First-principles data

Q: What does r2SCAN on r2SCAN+rVV10 geometries give for a freestanding HfO2 membrane with (101) faces and 8 cation layers, derived from the polar oIII polymorph (Pca2_1) (polar axis c, with 2 H2O taken up on each face and 1 × (H⁺ taken off on the positive face and H⁺ added on the negative face) per 36 Å² cell) (remark: not checked against measurements; the bare film is only metastable)?
A: The energy change from the bare film (per cell, taking up H2O, negative if favorable) is -8.503 eV.

Task: estimate the PBEsol ΔSCF on r2SCAN+rVV10 geometries result for an O atom (bonded to H and C, and to Ga of the surface; donating 2 H bonds to O) of intact adsorbed MeOH on hydroxylated β-Ga2O3(010) surface with 5.8 terminal and 5.8 bridging OH groups per nm² (coverage 0.73 per nm²) (remark: its lab check passed, but had no case like this).
Answer: core-level O 1s binding energy (from the vacuum level of the adsorbate-free surface, calibrated to one measured line) 538.62 eV and core-level O 1s binding-energy shift (relative to the substrate's own line) 2.85 eV

Q: What does transition-state theory on r2SCAN+rVV10 with PBEsol's prefactor give for a lone Hf ad-atom on Rh(110) (remark: this method missed its lab check on barriers; the adatom is metastable, as it's lower once it enters or rearranges the surface; the slab's magnetism may be an artefact; the prefactor is assumed, and may be tenfold off)?
A: The rate per path of exchange with a surface atom (25 °C) is 1.9e+06 s⁻¹, the rate per path of exchange with a surface atom (100 °C) is 2.8e+07 s⁻¹, the rate per path of exchange with a surface atom (250 °C) is 5.9e+08 s⁻¹ and the rate per path of exchange with a surface atom (400 °C) is 3.2e+09 s⁻¹.

Task: estimate the r2SCAN+rVV10 result for CoCp2 adsorbed on hydroxylated bixbyite Y2O3(111), with 3.1 bridging OH per nm² (coverage 0.52 per nm², intact).
Answer: shortest bond from adsorbate C to surface Y 2.98 Å, largest change in Co-C bond length on adsorption -0.042 Å and largest change in C-C bond length on adsorption 0.013 Å